[r²SCAN] diamond cubic Si in Fd-3m, In on Si's site next to interstitial Ni, net spin 0 μB at charge +1 and 1 μB at charge 0: generalised configuration coordinate offset ΔQ between the +1 and 0 charge states = 0.85 amu^½ Å, max. atomic displacement, +1/0 = 0.05 angstrom